Calculated properties

orthorhombic K2SeS2 [Cmc21] | PBEsol | m_h* (harmonic average over directions): 1.315 m_0 | polycrystalline shear modulus in the Voigt-Reuss-Hill approximation: 12.75 GPa | E_VRH: 31.58 GPa | Γ-point frequency of the computational cell's topmost phonon branch: 356.8 1/cm | energy of mixing ΔE_mix (reference states: K2S3 and K2Se3, both in space group Cmc21): -5.716 meV per atom | Poisson's ratio (Hill): 0.239